First-principles data

compound; space group; system; functional; remark; result
trigonal K2MgCoH6; P-3m1; (11-20) surface, 8.6-Å-thick slab; LDA; doubtful: it includes the strain energy of another functional's geometry; surface formation energy 0.34 J/m2
orthorhombic HfWMo2Si8; Cmmm; neutral vacant silicon site (Va_Si) (next to 4 Mo, 5 Si and 1 W), 24-atom cell, chemical potentials of the pure elements; PBEsol; -; ΔE_f 3.20 eV
monoclinic Y6AsSb5; C2/m; (010) surface, 19.3-Å-thick slab; HISS; -; calculated band gap 0.00 eV
tetragonal Ag9Cu; P4/mmm; (101) surface, 8.5-Å-thick slab; PBEsol; -; surface formation energy 1.25 J/m2
monoclinic ordered ZrS1.75Se0.25; Cm; ultrathin sheet, 3L; r2SCAN+D3(BJ); -; m_e* 0.52 m_0
hexagonal LaC8; P6/mmm; -; WC; -; volume 11.2 Å3/atom
Sr2Ir4SnSb3; C222; Ge substituting for Sb (5-fold site), 1 in 9; r2SCAN+D3(BJ); -; density of states within about 0.4 eV of the Fermi energy 0.505 states/eV per atom
cubic MgNbCo2; Fm-3m; (110) surface, 8.4-Å-thick slab; HSE06; doubtful: it includes the strain energy of another functional's geometry; surface formation energy 1.80 J/m2